Calculations on a neutral Ge-site vacancy (site 2 of 2) in tetragonal Si4Ge3C in P-42m, no. 111 (biaxially strained by -3% in the (001) plane, cell of 32 atoms) with r2SCAN yield a density of states within about 0.4 eV of the Fermi energy of 0.202 states/eV per atom. Calculations on Ga substituting for Co in V3Co in Pm-3n (25% Ga) with PBEsol yield a density of states within about 0.4 eV of the Fermi energy of 1.132 states/eV per atom. With PBE, we obtain for orthorhombic HfWVIrO8 in Pmmm, no. 47 a density of states within about 0.4 eV of the Fermi energy of 0.518 states/eV per atom, an electron spin polarization in an energy window around EF of 27.26 % and a largest single-site spin moment (m_max) of 1.264 μ_B. Calculations on a neutral Co-on-Fe antisite defect in quaternary Heusler VFeCoSi (supercell size: 32 atoms) with PBEsol yield a density of states within about 0.4 eV of the Fermi energy of 0.697 states/eV per atom, an electron spin polarization in an energy window around EF of 54.18 %, a net spin magnetization integrated over the cell of 16.37 μ_B and a largest single-site spin moment (m_max) of 1.083 μ_B. With LDA, we obtain for trigonal InGaNSb in P3m1, no. 156 a density of states within about 0.4 eV of the Fermi energy of 0.204 states/eV per atom. With r2SCAN, we obtain for a neutral Si-on-Ge antisite defect (next to 1 Pb and 3 Si) in trigonal PbSiGe2 in P3m1, no. 156 (supercell size: 32 atoms) a density of states within about 0.4 eV of the Fermi energy of 0.117 states/eV per atom. Calculations on SrLiSn in P63/mmc with PBE yield a density of states within about 0.4 eV of the Fermi energy of 0.218 states/eV per atom. With rev-vdW-DF2, we obtain for monoclinic lithium scandium tantalum sulfide (Li2ScTaS4) in P2/m, no. 10 a density of states within about 0.4 eV of the Fermi energy of 0.340 states/eV per atom. Calculations on a neutral C-on-N antisite defect in rhombohedral Ti2CN in R-3m, no. 166 (supercell size: 28 atoms) with PBE yield a density of states within about 0.4 eV of the Fermi energy of 0.303 states/eV per atom. With WC, we obtain for tetragonal NaHg2SI in P4/mmm, no. 123 (remark: doubtful) a density of states within about 0.4 eV of the Fermi energy of 0.164 states/eV per atom. With PBE+D3, we obtain for Ga substituting for C (next to 4 C) in SiC in Pmm2 (under +2.4% of biaxial strain in the (010) plane, 1 in 16) a density of states within about 0.4 eV of the Fermi energy of 0.101 states/eV per atom. Calculations on hexagonal Mn3Pd3Si2Ge in P-6, no. 174 with PBE yield a density of states within about 0.4 eV of the Fermi energy of 0.442 states/eV per atom, an electron spin polarization in an energy window around EF of -53.70 % and a largest single-site spin moment (m_max) of 3.068 μ_B. Calculations on Ti4Si3Ge in Fmmm with PBEsol yield a density of states within about 0.4 eV of the Fermi energy of 0.611 states/eV per atom. With PBEsol, we obtain for a P atom occupying a N lattice site (next to 3 Ta and 3 W) in monoclinic TaW2CN2 in Cm, no. 8 (x_P = 8.33%) a density of states within about 0.4 eV of the Fermi energy of 0.279 states/eV per atom. With PBE, we obtain for tetragonal niobium carbide (Nb4C5) in I4/m, no. 87 a density of states within about 0.4 eV of the Fermi energy of 0.405 states/eV per atom. With r2SCAN, we obtain for ullmannite-type PdSbS a density of states within about 0.4 eV of the Fermi energy of 0.378 states/eV per atom.